compound; system; functional; remark; change in adsorption energy relative to the clean surface (positive = weaker binding) [eV]
NH3 adsorbed on Ru(0001) precovered with 3.1 Me-amd per nm²; 1.59 nm² cell, Me-amd: N,N'-dimethylacetamidinate; r2SCAN+rVV10//rev-vdW-DF2; "the same calculation in rev-vdW-DF2 missed its lab check on clean surfaces; the clean surface's cell may differ in width"; 0.60
Mo(CH2CHCH2)Cp(CO)2 adsorbed on Mo(321) precovered with 10.8 O per nm²; 1.67 nm² cell; RPBE//rev-vdW-DF2; "the same calculation in rev-vdW-DF2 missed its lab check on clean surfaces; an adsorbed state may be short-lived; it may split as it lands; an adsorbate's ring lies on the surface, and has nearly left its metal; it binds differently on the clean surface"; 2.65
SiH2I2 adsorbed on Co/Si-terminated CoSi(100) precovered with 3.2 Me-amd per nm²; 1.56 nm² cell, Me-amd: N,N'-dimethylacetamidinate; RPBE//rev-vdW-DF2; "the same calculation in rev-vdW-DF2 missed its lab check on clean surfaces; it may split as it lands; an adsorbate has partly split; an adsorbed state may be short-lived; the layer has a lower arrangement that the search missed; the clean surface's cell may differ in width; it binds differently on the clean surface"; 1.54